DFT results

Within HSE06 with spin-orbit coupling, barium indium bismuth antimonide (BaIn2BiSb) (No. 164) is found to have a HSE06 band gap including spin–orbit coupling of 0.23 eV and a signed inversion gap at the HSE06 level (positive if normal, negative if inverted) of -0.73 eV.